First-principles data

Calculations on GaAl14Ge [Amm2] with r²SCAN yield a worst-axis ρ0λ of 7.47 ×10⁻¹⁶ Ω m².
With r²SCAN, we obtain for cubic Hf3Al3N [Fd-3m] a reflection dip wavelength λ_dip of 610 nm and a reflectance at the dip of 45 %.